Calculated properties

clean Ge(100)-p(2×2) with buckled dimers, surface Ge atom (bonded to 3 Ge, and to Ta of the adsorbate; 0.2 Å below the adsorbate-free surface's top heavy atom) beside reacted Ta(NMe2)5 (split into C8H24N4Ta (on Ge) and C2H6N (on Ge)), at a coverage of 0.78/nm² | r2SCAN+rVV10 (remark: other products may be lower) | length of the Ge–Ge bond: 2.50 angstrom | Ge–Ta(ads) bond length: 2.79 angstrom